First-principles data

At the r²SCAN+rVV10 level, the reaction O-[C4H12NSi]* + HfCl4 → O-HfCl3* + [C4H12NSi]Cl at a full inhibitor layer of bis(dimethylamino)dimethylsilane (bound by SiMe2(NMe2)2 + H* → SiC4H12N* + C2H7N; 2.0 per nm²), less one molecule per cell, on beta-Si3N4 (0001) with 6.0 OH and 6.0 NH groups per nm² (1.50 nm² of surface per supercell) (remark: not checked against measurements; the slab has a lower form) shows a transition-state energy relative to the separated reactants of 1.99 eV, an activation barrier relative to the adsorbed state of 3.64 eV, a reaction energy from the separated reactants to the adsorbed products of -0.33 eV and an energy of the separated products relative to the separated reactants of 0.51 eV.